Li4IrO4 (101) in #87, 9.8 Å film; hybrid DFT (HSE06) (remark: not the ground state; doubtful: two programs disagree under PBEsol); surface formation energy 0.46 J m-2
Mg2ZnO3 (010) in #40, 11.9 Å film; DFT (LDA) (remark: doubtful: it includes the strain energy of another functional's geometry); surface formation energy 0.93 J m-2
LaYS3 in P21/m, (110) surface, 10.6 Å film; HISS (remark: doubtful: it includes the strain energy of another functional's geometry); surface formation energy 0.77 J m-2
Fe10Si (100) in #12, 5.0 Å film; hybrid DFT (HSE06) (remark: doubtful: it includes the strain energy of another functional's geometry); surface formation energy 2.08 J m-2
YZrCo2 (110) in #123, 9.0 Å film; HSE12s (remark: doubtful: it includes the strain energy of another functional's geometry); surface formation energy 4.75 J m-2
CsHgBrI2 (010) in #11, 10.1 Å film; hybrid DFT (HSE06); surface formation energy 0.05 J m-2
Zr4NbGa3 (101) in #140, 4.7 Å film; DFT-PBEsol; surface formation energy 1.87 J m-2
GaBi2 (100) in #139, 9.3 Å film; hybrid DFT (HSE06) (remark: doubtful: it includes the strain energy of another functional's geometry); surface formation energy 0.38 J m-2
copper germanium telluride (010) in #44, 18.8 Å film; r2SCAN+SOC (remark: doubtful: it includes the strain energy of another functional's geometry); surface formation energy 0.33 J m-2
ordered Mg0.4Cd0.6Se0.4Te0.6 (100) in #119, 6.7 Å film; DFT-PBEsol; surface formation energy 0.35 J m-2
BaTlAs in P3m1, (11-20) surface, 9.2 Å film; DFT-PBEsol; surface formation energy 0.48 J m-2
RuRh2Pd in P4/mmm, (110) surface, 3.8 Å film; DFT (r2SCAN); surface formation energy 2.52 J m-2
TaRh2Zn in I4/mmm, (100) surface, 10.2 Å film; DFT (r2SCAN); surface formation energy 2.55 J m-2
ordered Hg0.25Zn0.75S0.75Se0.25 (11-20) in #160, 7.8 Å film; DFT-PBEsol; surface formation energy 0.35 J m-2
LaPdGa in P-62m, (10-10) surface, 6.2 Å film; hybrid DFT (HSE06) (remark: doubtful: it includes the strain energy of another functional's geometry); surface formation energy 1.10 J m-2
Ca2HfO4 (100) in #55, 11.4 Å film; r2SCAN+SOC; surface formation energy 1.57 J m-2
GaAl4P4As in Imm2, (100) surface, 3.9 Å film; hybrid DFT (HSE06); surface formation energy 0.73 J m-2
zircon-type thulium vanadate (110), 5.0 Å film; DFT-PBEsol; surface formation energy 0.76 J m-2
barium zincate (100) in #33, 15.8 Å film; HISS (remark: doubtful: it includes the strain energy of another functional's geometry); surface formation energy 0.49 J m-2
BaCu2P2 in P4/nmm, (100) surface, 6.3 Å film; DFT-PBEsol; surface formation energy 0.83 J m-2
In3Se2 in Fdd2, (100) surface, 6.1 Å film; HSEsol (remark: doubtful: it includes the strain energy of another functional's geometry); surface formation energy 0.28 J m-2
ordered InAs0.5Sb0.5 (110) in #26, 15.4 Å film; HSEsol (remark: doubtful: it includes the strain energy of another functional's geometry); surface formation energy 0.43 J m-2
MnFe7 in I4/mmm, (100) surface, 9.9 Å film; MEAM (force field); surface formation energy 2.23 J m-2
CaScSb in I4/mmm, (100) surface, 6.7 Å film; DFT-PBEsol; surface formation energy 0.97 J m-2